Simulation summary

Compound, Space group, System, Method, Remark, Result
a-InGaZnO (In:Ga:Zn = 1:1:2), -, "O atom (bonded to 1 In, 1 Ga and 2 Zn at 1.87 to 2.27 Å), quenched structure 1, no defects", r²SCAN, such values missed their lab check; a learned potential made the glass, C_Q(¹⁷O) -2.43 MHz; EFG asymmetry parameter η 0.42
cleavage of the Si–N bond of the silicon nitride cluster model Si(NH2)2F-NHSiH3 by H3PO4 in aqueous solution, -, "3 extra explicit H2O, [etchant] = 1 M, associative pathway", PBE0-D3(BJ)/SMD//B3LYP-D4, "this method missed its lab check; the change with temperature is unreliable; probably overstates the barrier, as another protonated group would leave first; ωB97M-V's Si-N barriers are far below those from measured etch rates", base-10 logarithm of the per-bond Eyring rate in s⁻¹ at 80 °C and an etchant concentration of 1 mol L⁻¹ 8.5; base-10 logarithm of the per-bond Eyring rate in s⁻¹ at 160 °C and an etchant concentration of 1 mol L⁻¹ 9.0
"aqueous conversion of [Sn(C2H8N2)(H2O)2]²⁺ (distorted seesaw, singlet, ligand bound by 2 amine N) to [Sn(C2H9N2)(OH)(H2O)3]²⁺ (square pyramidal, singlet, ligand bound by 1 amine N, protonated at amine N)", -, "balanced by liquid water; ligand, in any protonation state: ethylenediamine", LC-ωPBE-D3(BJ)/SMD//B3LYP-D4 with no outer waters, not checked against measurements, ΔG°(25 °C) 26.1 kJ/mol
gaseous MgCl(SMe), -, name: chloro(methanethiolato)magnesium, ωB97M-V without VV10//ωB97X-D3(BJ), not checked against measurements, "α_iso (static, electronic) 10.9 Å^3"
"samarium-doped ZrO2 in the polar Pca2_1 phase, Sm on 18.8% of cation sites with compensating V_O on 4.69% of O sites", -, "σ = 0, single SQS configuration, Zr26Sm6O61", r²SCAN, not checked against measurements; the polar phase is strongly distorted, a-axis lattice constant 5.289 angstrom; lattice constant b 5.170 angstrom; unit-cell dimension along the c axis 5.198 angstrom
C at the Σ9 (114)[1-10] symmetric tilt grain boundary in bcc Mo, -, one solute atom per 0.84 nm², RPBE, only its sign in r2SCAN was checked against measurements, "Rice-Wang change in cleavage work per impurity atom (negative when embrittling), impurity at its minimum-energy site on either cleaved surface 0.32 eV"
CH3CHCH3(a) → CH3CCH3(a) + H(a) step on the C49-TiSi2(021) slab terminated by Si (bulk cell with a < c < b), -, -, rev-vdW-DF2, this method missed its lab check; the saddle has no imaginary mode on a rigid slab, activation energy from the adsorbed reactant 1.04 eV
polar o-Hf0.5Zr0.5O2 with 18.8% of the cations replaced by Ti, -, "unstressed, one Hf13Zr13Ti6O64 special quasi-random structure, single-domain, long axis labelled 1, positive 3 along the polarization relative to the fluorite parent phase", DFT-LDA, "not checked against measurements; uncertain, as one strain is very soft", piezoelectric charge coefficient (d33) -2.9 pm/V; piezoelectric charge coefficient (d31) -5.3 pm/V; piezoelectric charge coefficient (d32) -2.7 pm/V; piezoelectric charge coefficient (d15) -7.2 pm/V; piezoelectric charge coefficient (d24) 10.5 pm/V
W in place of one Sc atom in the top plane of the Sc-terminated ScSi(010) surface, -, axes c < a < b, BEEF-vdW on rescaled rev-vdW-DF2 geometries, "the same calculation in rev-vdW-DF2 missed its lab check on pure metals; reference state: run without spin, though it may be magnetic", segregation energy relative to the equivalent site 4.8 Å below the surface (negative if this site is favored) 0.55 eV
wurtzite AlN with 33.3% Ca and 16.7% V on the cation sublattice, -, "σ = 0, single SQS configuration, Al24Ca16V8N48", r2SCAN+rVV10, not checked against measurements, a-axis lattice constant 3.322 angstrom; unit-cell dimension along the c axis 5.334 angstrom
H_i in a-In-Ga-Zn-O (In:Ga:Zn = 3:1:2), -, -, HSE, "a learned potential made the glass; not checked against measurements; some of its traps are shallow in r2SCAN, and may ionise in a larger cell", σ[E(OH + 2 adjacent trapped e⁻) − E(hydride)] across sites for q = -1 0.44 eV
OH⁻ + InH2 fragmentation channel in DEA to gaseous InH2(OH), -, -, r2SCAN-D4//ωB97X-D3(BJ), not checked against measurements, thermochemical threshold at 0 K 2.19 eV
amorphous indium-gallium oxide (1:5 In:Ga), -, "O atom (bonded to 4 Ga; 2.81 Å from the defect) at interstitial H (charge -1; as a hydroxyl; nearest metals Ga at 2.4 Å, Ga at 2.4 Å, In at 2.5 Å, In at 2.6 Å and Ga at 3.0 Å)", r²SCAN, "not checked against measurements; a learned potential made the glass; metals trap two of the electrons, and in HSE06 such forms are almost never as stable as charge +1; without the cell's charged background, about 0.2 eV higher per unit of positive charge; with the core hole its sign may differ", "initial-state O 1s core-level binding energy shift relative to the O average in the defect-free film -0.31 eV; O 1s BE shift (initial state only, same atom, defective minus pristine) -0.03 eV"
"Si nitride Si-N bond cleavage by F⁻ (SiF3-N(SiH3)2 cluster, water as solvent)", -, "3 extra explicit H2O, [etchant] = 1 M, associative pathway", PBE0-D3(BJ)/SMD//B3LYP-D4, this method missed its lab check, "Gibbs free energy of association of the separated reactants into the reactant complex at 25 °C 38.8 kJ/mol; free energy of intermediate 1 (adduct) at 25 °C with respect to the separated reactants -22.8 kJ/mol; free energy of the second transition state (formation of the Si–O bond) relative to the isolated reactants at 25 °C 2.3 kJ/mol; relative Gibbs energy of the adduct INT2 (25 °C, separated reactants as zero) -5.0 kJ/mol; free energy at 25 °C of the third activated complex (3 hydrogen transfers) with the separated reactants taken as zero 32.2 kJ/mol; G(INT3, adduct) − G(separated reactants) at 25 °C -20.6 kJ/mol"
wurtzite AlN with Zr on 6.25% of the cation sites and compensating vacancies on 2.08% of the cation sites, -, "(0001) film at -2% biaxial strain, one quasi-random Al44Zr3N48 cell, single domain", r2SCAN+rVV10, not checked against measurements, stiffness tensor element c11 400 GPa; stiffness tensor element c12 170 GPa; stiffness tensor element c13 118 GPa; stiffness tensor element c33 354 GPa; stiffness tensor element c44 103 GPa
gaseous Co2(CO)8, -, name: dicobalt octacarbonyl, ωB97M-V//ωB97X-D3(BJ), -, Co 3d contribution to the orbital from which the electron is removed in vertical ionisation 70 %; C 2p contribution to the orbital from which the electron is removed in vertical ionisation 13 %; O 2p contribution to the orbital from which the electron is removed in vertical ionisation 9 %; C 2s contribution to the orbital from which the electron is removed in vertical ionisation 5 %; root-mean-square orbital radius r_rms of the electron removed by vertical ionization 1.4 angstrom
amorphous indium-zinc oxide (1:3 In:Zn), -, "O atom (bonded to 2 In and 2 Zn at 2.05 to 2.24 Å), quenched structure 3, no defects", HSE06 on r2SCAN geometries, such values missed their lab check; a learned potential made the glass, C_Q(¹⁷O) 3.25 MHz
C11b MoSi2(110)/C11b MoSi2(110) interface containing 2.8 × 10¹⁴ N atoms/cm², -, "sequence from the lowest layer up, close-packed atomic rows parallel to each other", LAK + Landauer transport, "the same calculation in r2SCAN missed its lab check on sharp joins of pure metals; an idealized interface; sensitive to the cell, as the crystal has few channels", AR 3.37 fΩ m²; mean electron reflection probability 26.0 %; specific Landauer conductance (per unit area) 0.07711 ×10¹⁵ S/m²
anatase-based superlattice with TiO2 and SiO2 layers parallel to the (100) plane, -, "1 and 1 cation planes in turn, stress-free, space group P21/m, the ideal anatase cell's axes, single domain at 0 K and fixed strain", DFT-LDA, the same calculation in r2SCAN+rVV10 missed its lab check, "dielectric constant κ normal to the layers, averaged over the field range ±1 MV/cm 14.3; electric-field-induced polarisation along the stacking direction at 1 MV/cm 1.18 μC/cm2; energy stored per unit volume at 1 MV/cm along the layer normal 0.59 J/cm³"
"Gd,F-codoped t-Hf0.5Zr0.5O2 (P42/nmc) with 3.12% Gd on the cation sublattice and 1.56% F on the anion sublattice", -, "σ = 0, single SQS configuration, Zr16Hf15GdO63F", DFT-LDA, the same calculation in r2SCAN+rVV10 missed its lab check, relative energy with respect to the ferroelectric Pca2_1 phase 37.0 meV per formula unit
"layered hexagonal phase of GaN with a lanthanum cation fraction of 8.33%, constrained to stay flat", -, "in-plane lattice fixed to that of wurtzite (0001) at -2% biaxial strain, one Ga44La4N48 special quasirandom structure", r2SCAN+rVV10, -, mean Bader charge on Ga atoms 1.63 e; mean Bader charge on La atoms 1.87 e; mean Bader charge on N atoms -1.65 e
CH2BrI → CH2I + Br (gas phase), -, -, B2GP-PLYP-D3(BJ)//ωB97X-D3(BJ), not checked against measurements, ΔE_diss(0 K) 2.69 eV
zinc telluride, -, Hf_Zn defect, DD-RSH-CAM, -, zero-phonon transition energy for electron capture by the q = +2 defect 1.66 eV; E_rel (e⁻ capture at q = +2) 0.18 eV; avg. phonon energy (e⁻ capture at q = +2) 21 meV; lower limit of the Huang-Rhys parameter for electron capture at q = +2 8.6; classical electron capture barrier ΔEb (initial charge +2) 3.08 eV; PL band maximum ħω_max for radiative capture of a CBM electron in charge state +2 1.49 eV
gaseous Ru(SiH3)2(CO)4, -, -, ωB97X-D3(BJ), -, molecular dipole moment 2.19 D
rutile SnO2, P42/mnm, "Si on Sn's site, charge +1, spin 1/2, about C2v symmetry", PBEsol on HSE06 geometries, -, total oxygen spin population 1.03 electrons; total silicon spin population -0.01 electrons; total tin spin population -0.03 electrons
amorphous SiO2 bearing 4.1 OH groups per square nanometer, -, "C atom (in a molecule with no bond to the surface; bonded to 2 H and 2 C; 0.4 Å above the adsorbate-free surface's top heavy atom; one of 3 alike) of intact adsorbed HexSH, adsorbed at an areal density of 0.69/nm²", r2SCAN+rVV10, "one small patch, and a learned potential made the glass; the surface is metastable, as it has a lower form", d(C–H) 1.10 angstrom; C-C bond distance 1.52 angstrom
gas-phase electron-impact dissociative ionization e + Si2Cl6 → SiCl3⁺ + SiCl3 + 2e, -, -, CCSD(T)//ωB97X-D3(BJ), not checked against measurements, thermochemical threshold at 0 K 11.19 eV
OH⁻-mediated Si–O bond scission in the SiO2 model cluster SiF3-OSi(OSiH3)3 in water, -, "3 extra explicit H2O, [etchant] = 1 M, associative pathway", LC-ωPBE-D3(BJ)/SMD//B3LYP-D4, this method missed its lab check, "Gibbs free energy of association of the separated reactants into the reactant complex at 25 °C 34.4 kJ/mol; free energy of intermediate 1 (adduct) at 25 °C with respect to the separated reactants -85.6 kJ/mol; free energy of the second transition state (formation of the Si–O bond) relative to the isolated reactants at 25 °C -52.5 kJ/mol; relative Gibbs energy of the adduct INT2 (25 °C, separated reactants as zero) -62.3 kJ/mol; Gibbs energy ΔG at 25 °C of the third TS referenced to the separated reactants (Si–O bond rupture accompanied by 3 hydrogen transfers) -19.0 kJ/mol; G_rel of the product complex (25 °C, reference: infinitely separated reactants) -69.4 kJ/mol"
isolated neutral Cr–Lu atom pair, -, "energies in the center-of-mass system, classical scattering by the repulsive branch of the lowest state identified", scalar-relativistic CCSD(T), "not checked against measurements; less sure, as one determinant describes the pair poorly", elastic momentum-transfer cross section Qm at 100 eV 3.86 Å²; elastic momentum-transfer cross section Qm at 300 eV 2.51 Å²; elastic momentum-transfer cross section Qm at 1000 eV 1.46 Å²; elastic momentum-transfer cross section Qm at 3000 eV 0.797 Å²
nitrogen vacancy near the SiO2/GaN(1-100) interface, -, "3.3 Å into the GaN from interface 1, total charge +2, reaction: H in the N vacancy → the vacancy + H on a nearby anion", HISS, one path at one site in one model; not checked against measurements, forward activation energy 2.31 eV; barrier height for the reverse reaction 1.29 eV; reaction energy (negative = exothermic) 1.02 eV
bare α-Al2O3(0001), -, "ordered monolayer of the thiol C6H6S (R-SH → RS* + H*, R = phenyl, H* on a surface anion), 3.41 molecules per nm², 2 per cell", r2SCAN+rVV10 on rev-vdW-DF2 geometries, this kind of calculation missed its lab check; such changes were mostly too negative, "surface-dipole contribution to the work function change on coating (vacuum-level step, no band bending) 0.06 eV"
"tetragonal (P42/nmc) phase of HfO2 doped with Al on 6.25% of cation sites, with 1.56% of the O sites vacant for charge compensation", -, "polar-phase (001) in-plane lattice, ε∥ = 0%, this phase in its lowest-energy epitaxial orientation, single quasirandom Hf30Al2O63 supercell", GGA-PBEsol, "not checked against measurements; the tetragonal cell is distorted, and is tetragonal only on average", calculated Eg (counting any defect levels) 4.17 eV